Calculated properties

the RPA on the spins' coupling (on r²SCAN+U's orbitals) predicts that SrV3O7 (Pmmn) has an energy of antiparallel relative to parallel spins in the random phase approximation of -9 meV per magnetic atom.
the RPA on the spins' coupling (on r²SCAN+U's orbitals) gives MnSeO3 (Pnma) an energy of antiparallel relative to parallel spins in the random phase approximation of -12 meV per magnetic atom and a superexchange interaction via one bridging anion in the random-phase approximation of -2.1 meV.
the RPA on the spins' coupling (on r²SCAN+U's orbitals) predicts that VB2O4 (C2/c) has an energy of antiparallel relative to parallel spins in the random phase approximation of -270 meV per magnetic atom.
the RPA on the spins' coupling (on r²SCAN+U's orbitals) gives Cu2F12Ra2V (P-1) (remark: too small to rank the orders) an energy of antiparallel relative to parallel spins in the random phase approximation of -3 meV per magnetic atom.
the RPA on the spins' coupling (on r²SCAN+U's orbitals) predicts that HfO6V2 (C2/m) (remark: too small to rank the orders) has an energy of antiparallel relative to parallel spins in the random phase approximation of -1 meV per magnetic atom.
the RPA on the spins' coupling (on r²SCAN+U's orbitals) predicts that CaMoO3 (Pnma) has an energy of antiparallel relative to parallel spins in the random phase approximation of -81 meV per magnetic atom and a superexchange interaction via one bridging anion in the random-phase approximation of -20.3 meV.
the RPA on the spins' coupling (on r²SCAN+U's orbitals) predicts that schafarzikite-type NiO4Sb2 (remark: too small to rank the orders) has an energy of antiparallel relative to parallel spins in the random phase approximation of -5 meV per magnetic atom.
the RPA on the spins' coupling (on r²SCAN+U's orbitals) gives KNi3O11P3 (P2_1/c) (remark: too small to rank the orders) an energy of antiparallel relative to parallel spins in the random phase approximation of 0.0 meV per magnetic atom.
the RPA on the spins' coupling (on r²SCAN+U's orbitals) predicts that Cu3F7Na (C2/c) has an energy of antiparallel relative to parallel spins in the random phase approximation of -11 meV per magnetic atom.
the RPA on the spins' coupling (on r²SCAN+U's orbitals) predicts that CoH6C4O6 (P21/c) (remark: too small to rank the orders) has an energy of antiparallel relative to parallel spins in the random phase approximation of -5 meV per magnetic atom.
the RPA on the spins' coupling (on r²SCAN+U's orbitals) gives CuMn2O8P2 (P-1) an energy of antiparallel relative to parallel spins in the random phase approximation of -11 meV per magnetic atom.
the RPA on the spins' coupling (on r²SCAN+U's orbitals) predicts that orthorhombic trilithium hexafluorovanadate (remark: too small to rank the orders) has an energy of antiparallel relative to parallel spins in the random phase approximation of 0.0 meV per magnetic atom.